Crystal & Case & Theory & Remark & ¹⁷O quadrupole coupling constant (C_Q) [MHz] \\
\hline
glassy InGaZnO$_{4}$ & O atom (bonded to 3 In; 2.50 Å from the defect) at an O vacancy (charge 0; the missing O was bonded to 3 In and 1 Ga; nearest metals In at 1.7 Å, In at 2.2 Å, Ga at 2.2 Å, In at 2.3 Å and Ga at 3.5 Å) & HSE06 on r²SCAN geometries & such values missed their lab check; a learned potential made the glass; it may ionize in a larger cell & 6.38 \\